Calculated properties

crystal & space group & case & functional & remark & result \\
\hline
β-antimony tetroxide & C2/c & (001)-oriented surface, 3.9 Å film & PBE+D3(BJ) & - & vacuum work function 6.0 eV \\
PtCdGa intermetallic & F$\bar{4}$3m & - & PBE & doubtful: it includes the strain energy of another functional's geometry & mixing energy relative to PtCd$_2$ and PtGa$_2$ in the Fm$\bar{3}$m structure 52.41 meV/atom \\
Ta$_5$VC$_6$ (tantalum vanadium carbide) & C2/m & - & LDA & - & formation energy -0.6 eV atom⁻¹ \\
rock-salt titanium carbide & Fm$\bar{3}$m & - & PBEsol & - & near-Fermi-level density of states (DOS, window half-width ≈ 0.4 eV) 0.159 states/eV per atom \\